DFT results

Formula, Space group, System, Functional, Remark, Result
cubic BaPbO3, -, -, r2SCAN, doubtful, density of states within about 0.2 eV of the Fermi energy 0.092 states/eV per atom
PtCdC2, P4/nmm, at 10 GPa, PBE, -, density of states within about 0.2 eV of the Fermi energy 0.076 states/eV per atom
SbO2, I41/amd, -, WC, -, density of states within about 0.2 eV of the Fermi energy 0.235 states/eV per atom
Y4Pd4AlBi, P4/m, -, AM05, -, density of states within about 0.2 eV of the Fermi energy 0.574 states/eV per atom
Nb2CS MAX phase, -, -, r2SCAN, doubtful, density of states within about 0.2 eV of the Fermi energy 0.420 states/eV per atom
LiNbO3-type TiFeO3, -, keeping the ScFeO3 lattice, PBEsol, -, density of states within about 0.2 eV of the Fermi energy 0.471 states/eV per atom
La2AlAs3, P-6m2, at 2 GPa, PBE, -, density of states within about 0.2 eV of the Fermi energy 0.454 states/eV per atom
Zr2CO, R-3m, -, LDA (VWN), -, density of states within about 0.2 eV of the Fermi energy 0.299 states/eV per atom; Fermi velocity averaged over the Fermi surface 6.843 10⁵ m/s